Calculated properties

PBEsol on r²SCAN geometries predicts that 1/6[112̄](111) slip in SeZn (F4̄3m, no. 216) (glide-set plane, 2% in-plane biaxial tension) (remark: not checked against measurements) has an unstable stacking fault energy γ_usf with relaxation only normal to the slip plane of 679 mJ/m² and a generalized stacking fault energy (GSFE) at the end of the slip path, relaxed only normal to the fault plane of 24.2 mJ/m².
r2SCAN predicts that glide by [001] on the (110) slip plane of W (Im3̄m, no. 229) (remark: not checked against measurements) has an unstable stacking fault energy γ_usf with relaxation only normal to the slip plane of 3638 mJ/m², a normalised shear displacement at the peak of the γ-line, out-of-plane relaxation only of 0.5 and a τ_max (relaxed only along the normal) of 35.52 GPa.
RPBE on r²SCAN geometries predicts that 1/2[11̄0](111) slip in Pd (Fm3̄m, no. 225) (remark: not checked against measurements) has an unstable stacking fault energy γ_usf with in-plane relaxation also allowed of 195 mJ/m².
LDA on r²SCAN geometries predicts that 1/3[1̄21̄0](101̄0) slip in Hf (P6₃/mmc, no. 194) (normal strain of +3% across the plane (positive = tensile), σ⊥ held at the resulting value and its work included) (remark: not checked against measurements) has an unstable stacking fault energy γ_usf with relaxation only normal to the slip plane of 234 mJ/m².
LDA on r²SCAN geometries gives 1/3[11̄00](0001) slip in Zn (P6₃/mmc, no. 194) (remark: not checked against measurements) an unstable stacking fault energy γ_usf with relaxation only normal to the slip plane of 161 mJ/m² and a generalized stacking fault energy (GSFE) at the end of the slip path, relaxed only normal to the fault plane of 131 mJ/m².
HSE06 on r²SCAN geometries predicts that 1/3[1̄21̄0](101̄0) slip in BeO (P6₃mc, no. 186) (interplanar spacing at the slip plane 1.51 Å, 3% compressive strain normal to the slip plane, work against the constant normal stress included) (remark: not checked against measurements) has an unstable stacking fault energy γ_usf with in-plane relaxation also allowed of 3040 mJ/m².
LDA on r²SCAN geometries predicts that 1/2[11̄0](111) slip in CSi (F4̄3m, no. 216) (shuffle set, free-hole concentration of 2×10²⁰ cm⁻³) (remark: not checked against measurements) has an unstable stacking fault energy γ_usf with in-plane relaxation also allowed of 3435 mJ/m².
RPBE on r²SCAN geometries gives slip by [001] on (110) in NiAl (Pm-3m) (under 3% tensile strain along the plane's normal, counting the work against that constant stress) (remark: not checked against measurements) an unstable stacking fault energy γ_usf with in-plane relaxation also allowed of 516 mJ/m².